Simulation summary

BaClBr (P4/nmm), neutral Br vacancy, 24-atom cell | LDA (remark: doubtful: a missing or small moment may come from starting with too little spin, or none) | calculated widest band gap in the vicinity of the Fermi level: 3.939 eV | calculated HOMO-LUMO gap: 0.000 eV
cesium iodide (Fm-3m, No. 225), (001)-oriented surface, d_slab = 15.6 Å | PBE | valence band maximum below the vacuum level: 5.2 eV; vs experiment: CsI (Pm-3m): ionisation energy = 6.45 eV (photoelectric threshold)
NiCo2SiGe (P3m1), (11-20) surface, 5.7 Å film | PET-OMat-S (machine-learned potential) | γ_surf: 1.7 J/m2
LiB4Ge (Pmmm, No. 47), neutral point defect Li_Ge, 24 atoms per supercell | LDA | electronic density of states near the Fermi level (within about 0.4 eV): 0.255 states/eV per atom